Simulation summary

- Ca3PClBr2 (P4/mmm): DFT-r2SCAN average volume per atom 28 Å^3/atom